| formula | case | method | remark | isotropic HFCC of ²⁹Si [MHz] | ²⁹Si anisotropic HFCC A_aniso (A∥ = A_iso + 2A_aniso) [MHz] |
|---|---|---|---|---|---|
| silicon-I | Mn_i, charge +1, spin 2, about C3v symmetry, nucleus: Si with 4 Si at 2.35 to 2.43 Å and 1 Mn at 2.40 Å, 2.4 Å from the atom with the most spin | DD-PBE0 on HSE06 geometries | the isotropic part lacks core polarization | 12.6 | 1.34 |